Simulation summary

DFT-LDA predicts that a neutral Ca vacancy in CaGa3Al (I4mm) (25-atom cell, from the pure elements) (remark: doubtful: it includes the strain energy of another functional's geometry) has a defect formation energy of 2.67 eV.
GGA-PBEsol predicts that a (1 0 0) slab of intermetallic MgZr2In (I4/mmm) (8.7 Å film) has a work function of 3.85 eV.
r²SCAN predicts that In2AlP2Sb (Cm) has a calculated widest gap near the Fermi level of 1.052 eV and a calculated gap between filled and empty levels of 1.052 eV.
r²SCAN predicts that a (11-20) slab of V4AgGaC2 (vanadium silver gallium carbide) (P-6m2) (7.2 Å film) has a density of states within about 0.2 eV of the Fermi level of 0.733 states/eV per atom.
r2SCAN+rVV10 gives a nickel atom occupying a lithium lattice site in Li2OsCl6 (lithium osmium chloride) (R-3) (1 in 8) a lattice constant a of 6.147 Å, a lattice constant c of 17.08 Å, a mean distance from the doped site to its 6 nearest neighbours of 2.406 Å and a change in volume per atom of -0.268 %.
GGA-PBEsol predicts that V substituting for Mo in NdTlMo2O8 (P4/nnc) (1 in 4) (remark: doubtful) has a substitution energy of -0.07 eV.
r²SCAN predicts that Ga7P4Sb3 (Cm) has a lattice constant a of 7.039 Å, a lattice constant b of 4.064 Å and a lattice constant c of 23.40 Å.
r²SCAN predicts that a (1 1 0) slab of B2 LaTl (11.1 Å film) has a mean distance to the nearest neighbour of 3.420 Å, a distance between the film's outermost nuclei of 8.686 Å and a shortest distance between two atoms of 3.384 Å.
HSE gives a (1 1 0) slab of intermetallic CoNi2Cu (P4/mmm) (3.5 Å film) a calculated band gap of 0.00 eV.
r²SCAN predicts that a (11-20) slab of intermetallic Ti3Ru4Zn (R-3m) (10.7 Å film) has a calculated band gap of 0.00 eV.
AM05 gives a neutral vacant nickel site in Mg2Ni3As (magnesium nickel arsenide) (R-3m) (24-atom cell, from the pure elements) (remark: doubtful: it includes the strain energy of another functional's geometry) a defect formation energy of 1.25 eV.
GGA-PBEsol gives the (110) surface of Co2PtNiAl2 (P4mm) (7.9 Å film) a surface energy of 2.20 J/m2.
EAM (force field) gives intermetallic Pd3Cu2 (P4/mmm) a volume of 13.7 Å³/atom.
DFT-LDA gives V2CuGa (P21/m) a density of states within about 0.2 eV of the Fermi level of 0.652 states/eV per atom.
GGA-PBEsol predicts that the (110) surface of Sc2NbZn (P4/mmm) (6.5 Å film) has a surface energy of 1.35 J/m2.
r2SCAN+rVV10 gives a neutral vacant sodium site in Na2NiH4 (sodium nickel hydride) (I4/mmm) (35-atom cell) a density of states within about 0.4 eV of the Fermi level of 0.138 states/eV per atom.
MS0 predicts that the (010) surface of Hf2TiN (Immm) (4.1 Å film) has a density of states within about 0.2 eV of the Fermi level of 0.531 states/eV per atom.
r²SCAN predicts that ScIn5CN5 (P1) (far pair) (remark: doubtful: the moment doesn't fit the electron count, so bands are partly filled on this k-mesh) has a net spin moment of the cell of 1.89 μB and a largest spin moment on one atom of 0.603 μB.
GGA-PBEsol gives ScTe2 (scandium telluride) (Immm) an energy of formation of -1.03 eV/atom.
TASK gives an ultrathin sheet of RhTeBr (C2/m) (1 layer) an electron affinity of 3.91 eV.
r²SCAN predicts that intermetallic MnRuCoSn (F-43m) has an energy of formation of -0.14 eV/atom.
TPSS predicts that a (11-20) slab of anti-CdCl2-type caesium oxide (12.4 Å film) has an ionization energy of 2.02 eV.
HSE predicts that a zinc atom occupying an indium lattice site (site 2 of 4) in In7P5As2 (I-4m2) (1 in 14) has a calculated gap between filled and empty levels of 0.000 eV.
r²SCAN gives a lead atom occupying an indium lattice site (site 1 of 2) in CdIn2SnO6 (cadmium indium tin oxide) (R3) (1 in 6) a lattice constant a of 5.562 Å, a lattice constant c of 14.66 Å, a mean distance from the doped site to its 6 nearest neighbours of 2.291 Å and a change in volume per atom of 1.979 %.